Relaxed structures from a DFT study of the reaction SiH3CH3* → SiH2CH3* + H* on Si-terminated tetragonal MoSi2(112) precovered with 4.0 PF3 per nm²

They can include metastable forms and reference structures, such as a clean host or a free molecule. Learned potentials proposed many of the starting structures, and made any amorphous part.

A slab (F15Mo24P5Si60), relaxed in rev-vdW-DF2 with the first 48 atoms held:
104
Lattice="12.8556 0 0 -3.222 9.6417 0 0 0 25" pbc="T T F"
Si 3.178 3.18 6
Si 9.606 3.18 6
Si -0.039 6.394 6
Si 6.389 6.394 6
Si 3.172 9.608 6
Si 9.6 9.608 6
Si 5.609 2.397 6.673
Si 12.036 2.397 6.673
Si 2.392 5.611 6.673
Si 8.82 5.611 6.673
Si -0.825 8.825 6.673
Si 5.603 8.825 6.673
Mo 1.581 1.583 7.321
Mo 8.009 1.583 7.321
Mo 4.793 4.797 7.321
Mo 11.22 4.797 7.321
Mo 1.576 8.011 7.321
Mo 8.004 8.011 7.321
Si 3.982 0.769 7.968
Si 10.41 0.769 7.968
Si 0.765 3.983 7.968
Si 7.193 3.983 7.968
Si 3.977 7.197 7.968
Si 10.404 7.197 7.968
Si 3.196 3.199 8.641
Si 9.624 3.199 8.641
Si -0.02 6.413 8.641
Si 6.407 6.413 8.641
Si 3.191 9.627 8.641
Si 9.619 9.627 8.641
Mo 5.597 2.385 9.289
Mo 12.024 2.385 9.289
Mo 2.38 5.599 9.289
Mo 8.808 5.599 9.289
Mo -0.836 8.813 9.289
Mo 5.591 8.813 9.289
Si 1.57 1.571 9.937
Si 7.997 1.571 9.937
Si 4.781 4.785 9.937
Si 11.209 4.785 9.937
Si 1.564 7.999 9.937
Si 7.992 7.999 9.937
Si 4 0.787 10.609
Si 10.428 0.787 10.609
Si 0.784 4.001 10.609
Si 7.212 4.001 10.609
Si 3.995 7.215 10.609
Si 10.423 7.215 10.609
Mo 6.4 0.008 11.339
Mo 3.203 3.175 11.294
Mo 6.404 6.36 11.286
Mo 9.616 9.578 11.263
Mo 9.601 3.215 11.354
Mo -0.047 6.452 11.372
Si 5.542 2.448 11.842
Si 2.386 5.612 11.844
Si 8.747 5.658 11.785
Si -0.891 8.921 11.778
Si 5.611 8.781 11.91
Si 12.068 2.342 11.954
Si 8.183 1.501 12.508
Si -1.484 4.722 12.543
Si 1.792 8.025 12.646
Si 4.832 4.768 12.703
Si 8.02 7.971 12.697
Si 1.546 1.558 12.768
Mo 10.494 0.724 13.114
Mo 0.844 3.974 13.125
Mo 4.063 7.172 13.18
Mo 3.948 0.821 13.286
Mo 7.208 3.941 13.322
Mo 10.417 7.234 13.332
Si 9.569 9.608 13.84
Si 6.299 1.387 13.898
Si 3.139 3.139 13.852
Si 6.421 6.355 13.859
Si -0.217 8.28 13.942
Si 9.404 5.051 13.961
Si 9.625 2.796 14.084
Si -0.046 6.03 14.076
Si 2.753 5.402 14.353
Si 6.024 8.646 14.464
Si -0.38 2.217 14.64
Si 3.531 8.879 14.897
P 3.727 0.918 15.623
P 6.926 3.954 15.657
P 10.166 7.309 15.674
F 2.317 1.233 16.282
F 5.567 4.4 16.34
F 8.759 7.604 16.335
F 4.548 1.939 16.523
F 7.858 4.91 16.53
F 0.834 9.288 16.538
F 7.189 2.666 16.555
F 10.531 6.036 16.562
F -1.86 8.335 16.557
P 2.264 5.252 16.681
P 4.783 8.852 16.804
F 1.224 6.296 17.213
F 8.919 0.399 17.297
F 1.681 3.935 17.287
F 5.537 7.561 17.327
F 3.433 5.533 17.68
F 3.781 8.936 18.046
